Simulation summary

[r²SCAN] Li2ZnSi in F-43m: mass per unit volume = 3.29 g/cm³, energy above the convex hull of competing phases = 32 meV/atom, E_coh per atom = 2.61 eV/atom
[r2SCAN+rVV10] YAl2AsSe6 in Pc: mass per unit volume = 4.32 g/cm³, energy above the convex hull of competing phases = 40 meV/atom, E_coh per atom = 4.15 eV/atom
[r2SCAN+rVV10] rucklidgeite (PbBi2Te4) in R-3m: lowest Γ-point optical vibrational wavenumber = 29 cm⁻¹, wavenumber of the highest vibrational mode at the Brillouin zone center with TO–LO splitting = 143 cm⁻¹, mean infrared-active phonon frequency = 60 cm⁻¹
[r2SCAN, Reuss's bound at 300 K] Tm3ScNi8Sn4 in P-6m2: B_R (300 K, r2SCAN) = 113.7 GPa